Computed values

When the reaction Ru(chd)(CO)3(g) → Ru(s) + C6H6(g) + 3 CO(g) + H2(g) (chd: 1,3-cyclohexadiene) is calculated with CCSD(T) with measured sublimation enthalpies, the enthalpy of reaction at 298 K is 1.58 eV. When the reaction Mo(N(CH3)2)4(g) + 8/3 AlH3(N(CH3)3)(g) → Mo(s) + 8/3 AlH2(N(CH3)2)(g) + 8/3 N(CH3)3(g) + HN(CH3)2(g) + 1/2 H2(g) + 1/6 N2(g) + 2/3 CH4(g) is calculated with ωB97M-V with measured sublimation enthalpies (remark: this method missed its lab check), the enthalpy of reaction at 298 K is -1.54 eV.